Calculated properties

[LAK on r2SCAN geometries] amorphous In-Zn oxide (In:Zn = 1:5), Zn atom (bonded to 5 O at 1.95 to 2.33 Å), defect-free, quenched sample 6 (remark: such values missed their lab check; a learned potential made the glass): ⁶⁷Zn NQCC (C_Q) = -16.1 MHz
[LAK on r2SCAN geometries] amorphous In-Ga-Zn oxide (In:Ga:Zn = 1:1:4), Zn atom (neighbours O at 1.91 and 1.93 Å; H at 1.64 Å; nearest metal Zn at 2.57 Å; 1.64 Å from the defect) at an O vacancy with one H 2.9 Å away (charge -1; as H on metal; the missing O was bonded to 4 Zn; the metals nearest to the vacant site are Zn at 1.1 Å, Zn at 1.6 Å, Zn at 2.2 Å, Zn at 3.2 Å and Zn at 3.3 Å) (remark: such values missed their lab check; a learned potential made the glass; metals trap two of the electrons, and in HSE06 such forms are almost never as stable as charge +1; includes a lasting rearrangement of the glass): ⁶⁷Zn NQCC (C_Q) = 33.3 MHz, quadrupolar asymmetry = 0.05
[LAK on r2SCAN geometries] amorphous In-Ga-Zn oxide (In:Ga:Zn = 1:3:6), Zn atom (neighbours O at 1.97, 2.02 and 2.10 Å; H at 1.68 Å; nearest metal Ga at 3.01 Å; 1.68 Å from the defect) at interstitial H (charge -1; as H on metal; nearest metals Zn at 1.7 Å, Ga at 1.9 Å, Ga at 2.8 Å, In at 2.8 Å and Zn at 2.9 Å) (remark: such values missed their lab check; a learned potential made the glass; usually not the lowest form at this charge): ⁶⁷Zn NQCC (C_Q) = 21.3 MHz, quadrupolar asymmetry = 0.79
[r²SCAN] amorphous Ga-Zn mixed oxide with a molar Ga-to-Zn ratio of 1:5, Zn atom (neighbours O at 1.87, 2.00 and 2.31 Å; H at 1.54 Å; nearest metal Ga at 2.82 Å; 1.54 Å from the defect) at interstitial H (charge -1; as H on metal; nearest metals Zn at 1.5 Å, Zn at 2.0 Å, Zn at 2.7 Å, Zn at 2.8 Å and Zn at 3.0 Å) (remark: such values missed their lab check; a learned potential made the glass; usually not the lowest form at this charge; the sign means little, as η is near 1): ⁶⁷Zn NQCC (C_Q) = 40.7 MHz, quadrupolar asymmetry = 0.96
[LAK on r2SCAN geometries] amorphous Ga-Zn oxide (Ga:Zn = 1:1), Zn atom (neighbours O at 1.89, 2.02, 2.06 and 2.15 Å; nearest metal Ga at 2.80 Å; 2.44 Å from the defect) at interstitial H (charge +1; as a hydroxyl; nearest metals Zn at 2.4 Å, Zn at 2.5 Å, Zn at 2.5 Å, Ga at 3.0 Å and Zn at 3.0 Å) (remark: such values missed their lab check; a learned potential made the glass): ⁶⁷Zn NQCC (C_Q) = -25.4 MHz, quadrupolar asymmetry = 0.57
[r²SCAN] amorphous In-Zn mixed oxide with a molar In-to-Zn ratio of 2:1, Zn atom (bonded to 4 O; 3.84 Å from the defect) at an O vacancy with one H 3.7 Å away (charge -1; as H on metal; the missing O was bonded to 1 In and 2 Zn; the metals nearest to the vacant site are Zn at 1.7 Å, In at 1.8 Å, Zn at 1.8 Å, Zn at 3.0 Å and In at 3.4 Å) (remark: such values missed their lab check; a learned potential made the glass; it may ionize in a larger cell; metals trap two of the electrons, and in HSE06 such forms are almost never as stable as charge +1): ⁶⁷Zn NQCC (C_Q) = -29.3 MHz, quadrupolar asymmetry = 0.62
[r2SCAN with semicore states] amorphous In-Ga-Zn oxide (In:Ga:Zn = 2:1:3), Zn atom (bonded to 4 O at 1.98 to 2.09 Å), defect-free, quenched sample 7 (remark: such values missed their lab check; a learned potential made the glass): ⁶⁷Zn NQCC (C_Q) = -19.4 MHz
[r2SCAN with semicore states] amorphous Ga-Zn mixed oxide with a molar Ga-to-Zn ratio of 2:1, Zn atom (bonded to 4 O at 1.92 to 2.01 Å), melt-quench model no. 8, without defects (remark: such values missed their lab check; a learned potential made the glass): ⁶⁷Zn NQCC (C_Q) = 20.3 MHz
[r²SCAN] amorphous Ga-Zn mixed oxide with a molar Ga-to-Zn ratio of 1:2, Zn atom (bonded to 4 O; 3.36 Å from the defect) at an O vacancy (charge 0; the missing O was bonded to 2 Ga and 1 Zn; nearest metals Zn at 1.5 Å, Ga at 1.9 Å, Ga at 2.4 Å, Zn at 3.2 Å and Zn at 3.4 Å) (remark: such values missed their lab check; a learned potential made the glass): ⁶⁷Zn NQCC (C_Q) = 19.5 MHz, quadrupolar asymmetry = 0.42
[r2SCAN with semicore states] amorphous In-Zn mixed oxide with a molar In-to-Zn ratio of 1:2, Zn atom (bonded to 4 O at 1.91 to 1.95 Å), melt-quench model no. 5, without defects (remark: such values missed their lab check; a learned potential made the glass): ⁶⁷Zn NQCC (C_Q) = 12.2 MHz
[LAK on r2SCAN geometries] a-In–Ga–Zn–O with cation ratio In:Ga:Zn = 1:3:2, Zn atom (bonded to 5 O; 3.65 Å from the defect) at an O vacancy (charge +2; the missing O was bonded to 1 In and 2 Ga; nearest metals Ga at 2.4 Å, In at 2.5 Å, Ga at 2.5 Å, Zn at 2.9 Å and Zn at 3.3 Å) (remark: such values missed their lab check; a learned potential made the glass): ⁶⁷Zn NQCC (C_Q) = 14.6 MHz
[r2SCAN with semicore states] amorphous In-Zn mixed oxide with a molar In-to-Zn ratio of 1:3, Zn atom (bonded to 4 O at 1.95 to 2.00 Å) (the lower in coupling of 2 such), melt-quench model no. 7, without defects (remark: such values missed their lab check; a learned potential made the glass): ⁶⁷Zn NQCC (C_Q) = -6.8 MHz